Simulation summary

Within r2SCAN, intermetallic Mo2Rh6Pt (Fmmm) is found to have an unscreened Drude plasma energy of 4.84 eV, an unscreened plasma energy (minimum over polarisation directions) of 3.91 eV, a lowest volume plasmon energy E_p of 9.62 eV, a plasmonic quality factor −ε_1/ε_2 at 633 nm of 0.39, a total solar absorptance of an opaque surface of 25 % and a T_vis of a 10 nm film of 8 %.

Within r2SCAN+rVV10, C12H10N2PtS2 (C2/c) is found to have an n-type DOS effective mass of 5.6 mₑ, an effective density of states in the conduction band at 300 K of 3.3e+20 cm^-3, an energy offset of the second conduction band from the first of 0.00 eV, a hole effective mass of 4.6 mₑ, a density-of-states mass m_d* for holes of 4.5 mₑ and a 300 K effective density of valence-band states N_V of 2.4e+20 cm^-3.

intermetallic Y2ZnGa8 (P4/mmm) was studied in r2SCAN, where its interband ε_2 at 0.5 eV equals 146, its interband ε_2 at 0.75 eV equals 70, its interband ε_2 at 1 eV equals 54, its interband ε_2 at 1.25 eV equals 45, its interband ε_2 at 1.5 eV equals 37 and its interband ε_2 at 2 eV equals 32.

Bi2HfS5 (bismuth hafnium sulfide) (Cmcm) was studied in HSE06, where its calculated direct band gap equals 2.13 eV, its calculated band gap with SOC equals 1.39 eV and its calculated direct band gap with SOC equals 1.55 eV.

Within r2SCAN, intermetallic EuAl4 (I4/mmm) is found to have an absorption cross section per unit volume of a small sphere in water from 400 to 700 nm of 9.3 μm²/μm³ and an absorption cross section per unit volume of a small sphere in water from 700 to 1350 nm of 4.5 μm²/μm³.

Within r2SCAN, intermetallic YZn9Al2 (I41/amd) is found to have an interband ε_2 at 0.5 eV of 141, an interband ε_2 at 0.75 eV of 97, an interband ε_2 at 1 eV of 67, an interband ε_2 at 1.25 eV of 56, an interband ε_2 at 1.5 eV of 51 and an interband ε_2 at 2 eV of 40.

Within r2SCAN+rVV10, KNa2IrBr6 (potassium sodium iridium bromide) (R3) is found to have a m_e* in the ab plane of 5.7 mₑ and an electron effective mass along [001] of 4.9 mₑ.

Within r2SCAN, Sr2Pd3AlSi4 (strontium palladium aluminum silicide) (P-4m2) is found to have an interband ε_2 at 3 eV of 9.2 and an interband ε_2 at 5 eV of 6.9.